Calculations on the Ir interstitial in β-trisilicon tetranitride (charge +1, spin 1, about S6 symmetry, nucleus: N with 3 Si at 1.73 to 1.74 Å, 3.29 Å from the atom with the most spin, mean of 6 alike) with HSE06 hybrid DFT yield a ¹⁴N isotropic hyperfine coupling constant of -0.40 MHz, a ¹⁴N anisotropic hyperfine constant b (A∥ = a + 2b) of 0.10 MHz, a ¹⁴N nuclear quadrupole coupling constant of -2.40 MHz, a η_Q of 0.10, a spin-up minus spin-down electron count in the atom's Voronoi cell of -0.003 electrons and a p-orbital spin population in the atom's PAW sphere of -0.001 electrons.

Calculations on diffusion of interstitial Cl in Ti2AlC (titanium aluminum carbide) (P63/mmc) (in the fastest direction, within the (001) plane) with r2SCAN + harmonic transition-state theory (remark: not checked against measurements; one saddle of the network is mostly a move of host atoms, with an assumed prefactor; a lower path may have been missed; most of the impurity would be trapped at vacancies, so a measured diffusivity would be lower) yield a common logarithm of the diffusion constant in m² s⁻¹ at 100 °C of -21.1, a common logarithm of the diffusion constant in m² s⁻¹ at 400 °C of -14.2, a common logarithm of the diffusion constant in m² s⁻¹ at 800 °C of -11.0, an activation energy for diffusion from the Arrhenius slope at 400 °C of 1.16 eV and a log₁₀ of the diffusivity prefactor in m²/s at 400 °C of -5.5.

Calculations on an In atom (bonded to 5 O; 3.34 Å from the defect) at an O vacancy with one H 3.1 Å away (charge -1; as H on metal; the missing O was bonded to 4 In; the metals nearest to the vacant site are In at 1.7 Å, In at 1.9 Å, In at 2.2 Å, In at 3.1 Å and In at 3.7 Å) in amorphous In-Ga-Zn oxide (In:Ga:Zn = 10:1:1) with LAK on r2SCAN geometries (remark: such values missed their lab check, which had only other elements; a learned potential made the glass; it may ionize in a larger cell; metals trap two of the electrons, and in HSE06 such forms are almost never as stable as charge +1) yield a ¹¹⁵In C_Q of -210 MHz.

With a mean-field microkinetic model on optB88-vdW//rev-vdW-DF2 (worse than guessing on published processes), we obtain for thermal ALD of Ni2Al3 on Al-terminated Ni2Al3(10-11) from Ni(CO)4, then Al(CH3)3 (doses: 10 Pa for 2 s then 100 Pa for 10 s, with 5 s purges) (remark: this model missed its lab check; growth from the precursor alone may be false; the model has no sink for the precursor's carbon, so any that stays limits growth; saturation is unsure, as dense layers rebuild the surface; no growth of Ni2Al3, with solid C favoured; that may be false, as this functional puts deposition too far uphill; the precursor alone deposits more if its residues can form a compound) a net per-cycle Al growth at 300 °C of 0.0059 atoms/nm² and a net per-cycle Ni growth at 300 °C of 0.00 atoms/nm².

With r2SCAN+rVV10//rev-vdW-DF2, we obtain for the dissociation of adsorbed HCOOH into HCOO* and H* on Ru(0001) bearing 1.3 2,4-dimethylpentadienyl per nm² (1.59 nm² cell, dmpd: 2,4-dimethylpentadienyl) (remark: the same calculation in rev-vdW-DF2 missed its lab check on clean surfaces' barriers; any barrier to entering the layer is left out) a transition-state energy referenced to the vapour-phase reactant of -0.77 eV.

With HSE06 hybrid DFT, we obtain for a Ru substitutional on Ti in tetragonal strontium titanium oxide (I4/mcm) (net spin 2 μB at charge +2 and 3 μB at charge +1) (remark: depends on the cell's size; may include a distortion of the host itself) a mass-weighted atomic displacement between the relaxed +2 and +1 charge states of 1.59 amu^½ Å and a maximum ionic displacement between the +2 and +1 charge states of 0.08 Å.

With TASK, we obtain for C_Si near the nitrided SiO2/4H-SiC(11-20) heterointerface (2.3 Å into the 4H-SiC from interface 1, at a site bonded to 3 C + 1 N) (remark: one site in one model; the same calculation in HSE06 missed its lab check) a defect level (0/-2) above E_V of 4H-SiC of 2.96 eV.

With BEEF-vdW on rev-vdW-DF2 geometries, we obtain for an ordered monolayer of the carboxylic acid C19H38O2 (R-COOH → RCOO* + ½ H2, R = octadecyl) on clean Ta(110) single-crystal surface (3.72 molecules per nm², 2 per cell) (remark: not checked against measurements; a carboxylate has bent over, and binds through its carbon too) an energy of reaction per attached molecule starting from the unfunctionalised substrate and the gas (negative if downhill) of -4.14 eV.

With r2SCAN meta-GGA, we obtain for a Ga atom (bonded to 4 O; to 5 O without the defect; 2.13 Å from the defect) at an O vacancy holding two H (charge +2; as one H on metal and a hydroxyl; the missing O was bonded to 3 Ga; nearest metals Ga at 1.8 Å, Ga at 2.1 Å, Ga at 2.1 Å, Ga at 3.1 Å and Ga at 3.6 Å) in amorphous In-Ga-O with In:Ga = 1:5 (remark: such values missed their lab check; a learned potential made the glass) a nuclear quadrupole coupling constant C_Q of ⁷¹Ga of 37.9 MHz and an asymmetry parameter η of the electric field gradient tensor of 0.13.

Calculations on the recoil ejection of Cu from the surface of initially clean Cu(111) with 9.1 F atoms added per nm² (kick along the outward normal to the Cu atom, which has 9 Cu-Cu and 2 Cu-F bonds to the surface and lies 1.33 Å below the highest atom, 0.66 nm² cell at 0 K, one trajectory after a recoil of 5.908 eV) with r2SCAN molecular dynamics (remark: may be off, as the trajectory didn't conserve energy well) yield a change in potential energy ΔU at t = 13.79 fs of 0.50 eV, a change in potential energy ΔU at t = 25.24 fs of 0.77 eV, a change in potential energy ΔU at t = 39.91 fs of 1.29 eV, a change in potential energy ΔU at t = 55.65 fs of 2.37 eV, a change in potential energy ΔU at t = 70.11 fs of 2.98 eV and a change in potential energy ΔU at t = 89.39 fs of 3.51 eV.

With ωB97M-V/C-PCM//B3LYP-D4 with no outer waters and a literature proton hydration energy, we obtain for the aqueous equilibrium [Mg(C6H6O7)(H2O)3] ⇌ [Mg(C6H5O7)(H2O)3]⁻ + H⁺ (ligand, in any protonation state: citrate) (remark: the same calculation in ωB97M-V/SMD missed its lab check) a pKa (25 °C) of 5.1.

Calculations on the Li interstitial adjacent to a Ti substitutional on Hf in baddeleyite-type hafnium dioxide (in its lowest form at each charge) with r2SCAN meta-GGA (remark: not checked against measurements) yield an ε(+/0) − E_v of 2.92 eV, a dε(+1/0)/dP, referenced to the VBM of 14 meV/GPa and a rate of change with pressure of E_C − E_T for the (+1/0) level of -8 meV/GPa.

With DFT-LDA, we obtain for wurtzite AlN co-doped with Be (16.7% of cation sites) and Ti (16.7% of cation sites) (stress-free, one quasi-random Al32Be8Ti8N48 cell, lowest unconstrained path found for polarization reversal in 48 formula units) (remark: not checked against measurements) a switching barrier E_b of 63.2 meV per formula unit.

Calculations on an O atom (neighbours Ga at 1.81 Å (which has 4 O), Ga at 1.90 Å (3 O), Zn at 1.90 Å (4 O); 2.82 Å from the defect) at an O vacancy holding one H (charge -1; as H on metal; the missing O was bonded to 2 Ga and 1 Zn; nearest metals Ga at 1.6 Å, Zn at 1.8 Å, Ga at 3.1 Å, Zn at 3.4 Å and Ga at 3.5 Å) in amorphous Ga-Zn-O with Ga:Zn = 2:1 with LAK on r2SCAN geometries (remark: such values missed their lab check; a learned potential made the glass; metals trap two of the electrons) yield a C_Q (e²qQ/h) of ¹⁷O of 5.03 MHz and an asymmetry parameter η of the electric field gradient tensor of 0.07.

With r2SCAN with a full core hole, we obtain for an O atom (neighbours Ga at 1.88 Å (which has 4 O), Ga at 2.02 Å (5 O), In at 2.28 Å (6 O), In at 2.49 Å (6 O)) in In-Ga-Zn oxide (amorphous, 3:2:1 metal atomic ratio) (defect-free, quenched sample 3, 1 eV broadening, energy scale calibrated to ZnO's measured peak) (remark: not checked against measurements; a learned potential made the glass) a maximum cross-section σ_max of the 1st of 3 O K-edge absorption peaks of 1.37 Mb, an absolute height of the 2nd of 3 peaks in the oxygen K-edge absorption spectrum of 0.81 Mb and an oxygen K-edge X-ray absorption cross section at peak 3 of 3 of 0.62 Mb.

Calculations on La substituting for Hf paired with an O vacancy at the 180° domain wall on (110) in polar orthorhombic (Pca2₁) Hf0.5Zr0.5O2 (with the tetragonal pattern reversed and the polar layers in register, cations ordered in planes that alternate along c, charge +1, defect at (0, 0, 0) and (0.25, -0.25, -0.25) of the non-polar parent's cell, 3-fold O site, one defect per 74 Å² of wall) with HSE06 on r2SCAN+rVV10 geometries (remark: not checked against measurements; the defect changes its form as the wall passes; a layer can be half reversed, so the wall's places are only nominal; the wall slides freely from some places; the wall is held partway through a step, so it depends on the defects' spacing; uncorrected for its images' field, which can attract the wall) yield a defect–domain-wall binding energy (positive = attractive) of 0.712 eV.